DFT results

SrZn2GaSn [Imm2]
functional: PET-MAD-S 1.6 (machine-learned potential)
ΔEf: -0.39 eV/atom